Computed values

Task: estimate the rVV10 result for WSeTe (space group C2/m) (-3% biaxial strain in the (100) plane, other dimensions held).
Answer: near-Fermi-level density of states (DOS, window half-width ≈ 0.2 eV) 0.272 states/eV per atom, strain energy 28.43 meV per atom and mean in-plane stress (negative in compression) -6.478 GPa